* Na2U2SiO8F2 (space group I4_1/amd), free carriers (electrons): HSE06 + SOC (remark: The electrons are so heavy that they may hop rather than move in bands, which the calculation assumes) Seebeck coefficient (1e+18 cm⁻³ doping, 300 K) -804 uV/K, Seebeck coefficient (1e+19 cm⁻³ doping, 300 K) -606 uV/K, Seebeck coefficient (1e+20 cm⁻³ doping, 300 K) -408 uV/K, Seebeck coefficient (1e+21 cm⁻³ doping, 300 K) -214 uV/K
* Sr2AlSbO6 (space group Fm-3m), holes: r2SCAN + SOC Seebeck coefficient (1e+18 cm⁻³ doping, 300 K) 705 uV/K, Seebeck coefficient (1e+19 cm⁻³ doping, 300 K) 507 uV/K, Seebeck coefficient (1e+20 cm⁻³ doping, 300 K) 312 uV/K, Seebeck coefficient (1e+21 cm⁻³ doping, 300 K) 138 uV/K
* ZnWO4 (space group P21/c), electrons: r2SCAN + SOC (remark: The undoped crystal's own electrons and holes change the coefficient by 10 μV/K or more up to 10¹⁸ per cm³ at 900 K, and the second set's often at heavier doping and lower temperature too. Those values hang on the gap, and on giving electrons and holes the same relaxation time. r2SCAN usually makes a gap too narrow. HSE06 gives these bands a gap of 2.03 eV) Seebeck coefficient (1e+18 cm⁻³ doping, 300 K) -492 uV/K, Seebeck coefficient (1e+19 cm⁻³ doping, 300 K) -299 uV/K, Seebeck coefficient (1e+20 cm⁻³ doping, 300 K) -134 uV/K, Seebeck coefficient (1e+21 cm⁻³ doping, 300 K) -25 uV/K
* La2BiO5 (space group P2_1/c), holes: HSE06 + SOC Seebeck coefficient (1e+18 cm⁻³ doping, 300 K) 18 uV/K, Seebeck coefficient (1e+19 cm⁻³ doping, 300 K) 185 uV/K, Seebeck coefficient (1e+20 cm⁻³ doping, 300 K) 141 uV/K, Seebeck coefficient (1e+21 cm⁻³ doping, 300 K) 31 uV/K
* Sr2MgTeO6 (space group C2/m), electrons: r2SCAN + SOC Seebeck coefficient (1e+18 cm⁻³ doping, 300 K) -391 uV/K, Seebeck coefficient (1e+19 cm⁻³ doping, 300 K) -201 uV/K, Seebeck coefficient (1e+20 cm⁻³ doping, 300 K) -63 uV/K
* wurtzite beryllia, holes: r2SCAN + SOC Seebeck coefficient (1e+18 cm⁻³ doping, 300 K) 633 uV/K, Seebeck coefficient (1e+19 cm⁻³ doping, 300 K) 437 uV/K, Seebeck coefficient (1e+20 cm⁻³ doping, 300 K) 256 uV/K, Seebeck coefficient (1e+21 cm⁻³ doping, 300 K) 115 uV/K
* phospham (PN2H) (space group P2_12_12_1), holes: r2SCAN + SOC Seebeck coefficient (1e+18 cm⁻³ doping, 300 K) 542 uV/K, Seebeck coefficient (1e+19 cm⁻³ doping, 300 K) 346 uV/K, Seebeck coefficient (1e+20 cm⁻³ doping, 300 K) 162 uV/K, Seebeck coefficient (1e+21 cm⁻³ doping, 300 K) 46 uV/K
* c-sodium tetraselenophosphate, free carriers (electrons): r2SCAN + SOC Seebeck coefficient (1e+18 cm⁻³ doping, 300 K) -415 uV/K, Seebeck coefficient (1e+19 cm⁻³ doping, 300 K) -223 uV/K, Seebeck coefficient (1e+20 cm⁻³ doping, 300 K) -74 uV/K
* Be2SnGeAs4 (space group I-4), electrons: HSE06 + SOC Seebeck coefficient (1e+18 cm⁻³ doping, 300 K) -446 uV/K, Seebeck coefficient (1e+19 cm⁻³ doping, 300 K) -257 uV/K, Seebeck coefficient (1e+20 cm⁻³ doping, 300 K) -113 uV/K, Seebeck coefficient (1e+21 cm⁻³ doping, 300 K) -43 uV/K
* K6MgO4 (space group P63mc), holes: HSE06 + SOC Seebeck coefficient (1e+18 cm⁻³ doping, 300 K) 648 uV/K, Seebeck coefficient (1e+19 cm⁻³ doping, 300 K) 449 uV/K, Seebeck coefficient (1e+20 cm⁻³ doping, 300 K) 255 uV/K, Seebeck coefficient (1e+21 cm⁻³ doping, 300 K) 80 uV/K
* Li3LaBi2 (space group P-3m1), holes: HSE06 + SOC Seebeck coefficient (1e+18 cm⁻³ doping, 300 K) -19 uV/K, Seebeck coefficient (1e+19 cm⁻³ doping, 300 K) -16 uV/K, Seebeck coefficient (1e+20 cm⁻³ doping, 300 K) 28 uV/K, Seebeck coefficient (1e+21 cm⁻³ doping, 300 K) 20 uV/K
* CaSn4Te5 (space group I4/mmm), free carriers (electrons): r2SCAN + SOC (remark: The undoped crystal's own electrons and holes change the coefficient by 10 μV/K or more up to 10¹⁹ per cm³ at 600 K and up to 10²⁰ at 900 K, and the second set's often at heavier doping and lower temperature too. Those values, of which some even have their sign reversed, hang on the gap, and on giving electrons and holes the same relaxation time. r2SCAN usually makes a gap too narrow. HSE06 gives these bands a gap of 0.32 eV) Seebeck coefficient (1e+18 cm⁻³ doping, 300 K) -317 uV/K, Seebeck coefficient (1e+19 cm⁻³ doping, 300 K) -161 uV/K, Seebeck coefficient (1e+20 cm⁻³ doping, 300 K) -78 uV/K, Seebeck coefficient (1e+21 cm⁻³ doping, 300 K) -48 uV/K